DFT results

When a Zn atom (bonded to 4 O; 3.71 Å from the defect) at an O vacancy holding two H (charge +2; as one H on metal and a hydroxyl; the missing O was bonded to 2 In, 1 Ga and 1 Zn; nearest metals Ga at 2.0 Å, In at 2.2 Å, Zn at 2.5 Å, In at 2.5 Å and Zn at 3.2 Å) in amorphous InGaZnO4 is calculated with LAK on r2SCAN geometries (remark: such values missed their lab check; a learned potential made the glass; the sign means little, as η is near 1), the ⁶⁷Zn quadrupole coupling constant (C_Q) is -21.9 MHz.